{"formula": "cubic boron arsenide", "sg": "F-43m, no. 216", "case": "C_As-H_i, charge 0, atom: As with 4 B at 2.04 to 2.08 Å, 2.7 Å from the defect", "xc": "PBEsol ΔSCF on r²SCAN geometries", "remark": "such values missed their lab check; one k-point can split like atoms by about 0.3 eV", "ΔBE(As 3d) vs. defect-free bulk [eV]": 0.12}
{"formula": "ZB gallium(III) arsenide", "case": "Ca_Ga center, charge -1, atom: As with 3 Ga at 2.40 Å and 1 Ca at 2.73 Å, 2.7 Å from the defect", "xc": "PBEsol ΔSCF on r²SCAN geometries", "remark": "such values missed their lab check; one k-point can split like atoms by about 0.3 eV", "ΔBE(As 3d) vs. defect-free bulk [eV]": -0.80}